First-principles data

Formula & Case & Functional & Remark & Isotropic ²⁹Si hyperfine coupling a [MHz] & Axial ²⁹Si hyperfine coupling b (A∥ = a + 2b) [MHz] \\
\hline
diamond cubic Si & iron in an interstitial position paired with substitutional zinc, charge 0, spin 2, about Cs symmetry, nucleus: Si with 4 Si at 2.36 to 2.41 Å and 1 Fe at 2.75 Å, 2.75 Å from the atom with the most spin & PBEsol on HSE06 geometries & the isotropic part lacks core polarization & -5.02 & -1.18 \\